First-principles data

| compound | symmetry | system | theory | result |
|---|---|---|---|---|
| IrCo(001) slab | C2/m | 12.9 Å thick layer | RPBE | calculated VBM–CBM gap 0.00 eV |
| In2AlGa3N6 | Cm | - | DFT (PBE) | average distance between Ga and its 4 nearest neighbours 1.995 Å; average distance between Al and its 4 nearest neighbours 1.935 Å |